Within HSE12s, a neutral O interstitial in La6CO5 (C2/m) (36-atom cell) is found to have a density of states within about 0.4 eV of the Fermi energy of 0.259 states/eV per atom.
A sheet of GaBNP (C2/m) (1 layer) was studied in HSE06+D3, where its energy of cleavage equals 0.3 J/m².
Within HSE06, the (001) face of AgZn₄ (I4/mmm) (thickness t = 9.6 Å) is found to have a calculated band gap of 0.0 eV.
Within HSE06, the (100) face of ScNiSi₃ (Cmmm) (thickness t = 3.8 Å) is found to have a density of states within about 0.2 eV of the Fermi energy of 0.451 states/eV per atom.
Si substituting for In (next to 4 As) in In₄AlN₂As₃ (Cm) (1-in-12 replacement) was studied in r2SCAN+SOC (remark: doubtful: it includes the strain energy of another functional's geometry), where its energy of substitution equals -0.1 eV.
The (100) face of YCo₂Si₂ (I4/mmm) (thickness t = 9.6 Å) was studied in r²SCAN, where its average distance from each atom to its closest neighbor equals 2.364 Å, its slab thickness between the outermost nuclei equals 7.978 Å and its closest atom–atom distance equals 2.174 Å.
Within HSE06, the (110) face of Fe₃Co₂Ni₃ (P4mm) (thickness t = 8.6 Å) is found to have an E_vac − EF of 4.1 eV.
Within rev-vdW-DF2, TaPtSSe₃ (P3m1) is found to have a density of states within about 0.4 eV of the Fermi energy of 0.343 states/eV per atom.
Within HSE06, a (100) slab of Hf₂IrCo₂ (with a thickness of about 10 Å, orientation given in the ordered crystal's own axes) is found to have a net magnetization of 0.5 μB/atom.
Within SevenNet-l3i5 (machine-learned potential), Rh₇Co₂ (P-31m) (remark: not the ground state) is found to have a mean atomic volume of 14 Å³ per atom.
Within HSE06, the neutral Pd vacancy (4-fold site) in Pd₆Ge₂S (P31m) (27-atom supercell) is found to have a density of states within about 0.4 eV of the Fermi energy of 0.313 states/eV per atom.
Within LDA, Br substituting for S (8-fold site) in Rb₆HgS₄ (P6₃mc) (1-in-16 replacement) (remark: doubtful) is found to have a net spin magnetisation per cell of 0.012 Bohr magnetons and a highest spin magnetic moment among all atomic sites of 0.001 Bohr magnetons.